Calculated properties

| Crystal | Case | Theory | Remark | ECN of W | Maximum W displacement from the ideal position [Å] | Mean lanthanum–ligand distance [Å] | Shortest La bond length [Å] | ECN of La | Maximum La displacement from the ideal position [Å] |
|---|---|---|---|---|---|---|---|---|---|
| rutile-type TiO2 with 2 La and 1 W substituted on the Ti sublattice per 16-formula-unit cell | lowest arrangement found, stress-free, space group P1 | r2SCAN+rVV10 | not checked against measurements; the rutile cell is partly reconstructed; the rutile cell can't hold a distortion that may lower it | 5.2 | 0.22 | 2.381 | 2.316 | 6.2 | 0.23 |